Simulation summary

PbCd2Se3 (Imm2) was studied in TPSS (remark: doubtful), where its harmonic average of the effective mass of holes over crystal directions equals 0.591 m_e.
Within DFT (r2SCAN), Cs3K3BrCl2I3 (Cm) (remark: doubtful) is found to have a harmonic average of the effective mass of holes over crystal directions of 1.662 m_e.
BaSrHgSb2 (Cmc2_1) was studied in DFT (r2SCAN), where its harmonic average of the effective mass of holes over crystal directions equals 0.179 m_e.
Cs2SrMnI4Br2 (I4/mmm) was studied in DFT-PBEsol, where its harmonic average of the effective mass of holes over crystal directions equals 0.818 m_e, its largest normal-mode wavenumber at the simulation cell's Brillouin-zone center equals 185.7 cm⁻¹ and its largest local magnetic moment (spin contribution) equals 4.399 μB.
MgIn2Se2Te2 (P1) was studied in DFT (r2SCAN), where its harmonic average of the effective mass of holes over crystal directions equals 0.363 m_e.
Within PBEsol+D3, MgAu2O4 (I41/a) is found to have a harmonic average of the effective mass of holes over crystal directions of 0.988 m_e.
Within DFT (r2SCAN), Li2Sr2PBi (P-6m2) is found to have a harmonic average of the effective mass of holes over crystal directions of 0.253 m_e.
Within DFT-PBEsol, CsScTe2 (P63/mmc) is found to have a harmonic average of the effective mass of holes over crystal directions of 0.327 m_e, a Hill-averaged shear modulus G_H of 18.48 GPa, an isotropic Young's modulus in the Voigt–Reuss–Hill (VRH) scheme of 46.50 GPa, an elastic stiffness coefficient c11 of 51.19 GPa and an elastic stiffness coefficient c12 of 19.93 GPa.
Within DFT-PBEsol, Mg3ZnSe4 (R-3m) is found to have a harmonic average of the effective mass of holes over crystal directions of 0.564 m_e, a Hill-averaged shear modulus G_H of 40.96 GPa, an isotropic Young's modulus in the Voigt–Reuss–Hill (VRH) scheme of 102.6 GPa, an elastic stiffness coefficient c11 of 123.9 GPa and an elastic stiffness coefficient c12 of 43.63 GPa.
Within r2SCAN+D3(BJ), Mg3O2Se (Immm) (remark: doubtful) is found to have a harmonic average of the effective mass of holes over crystal directions of 0.455 m_e.
CdZnSnSe4 (I-4) was studied in mBEEF, where its harmonic average of the effective mass of holes over crystal directions equals 0.402 m_e.
Within TM, YLuTi2N2O4 (C2) is found to have a harmonic average of the effective mass of holes over crystal directions of 0.939 m_e.